When a surface Ru atom (bonded to O and 9 Ru, and to C and F of the adsorbate; 1.0 Å below the adsorbate-free surface's top heavy atom) beside reacted CF2 (split into CF (on Ru) and F (on Ru)) on O(2×2)/Ru(0001) surface with hcp-site O at 1/4 ML coverage (coverage 0.99 × 10¹⁴ cm⁻²) is calculated with PBEsol ΔSCF on r2SCAN+rVV10 geometries (remark: its lab check passed, but had no case like this; other products may be lower), the Ru 3d5/2 core-electron binding energy (CEBE) from E$_{F}$ on a scale anchored to one measured line is 280.29 eV and the Ru 3d5/2 CLS relative to the substrate component is 0.30 eV.
When a surface Ru atom (bonded to 6 Al and 4 Ru, and to Br of the adsorbate; 0.1 Å above the adsorbate-free surface's top heavy atom; one of 2 alike) beside intact adsorbed SiBr4 on clean RuAl(110) surface (coverage 1.00 × 10¹⁴ cm⁻²) is calculated with PBEsol ΔSCF on r2SCAN+rVV10 geometries (remark: its lab check passed, but had no case like this; its calibration, in a metal, may not carry over; at best metastable, as a reacted form is lower), the Ru 3d5/2 core-electron binding energy (CEBE) from E$_{F}$ on a scale anchored to one measured line is 278.71 eV.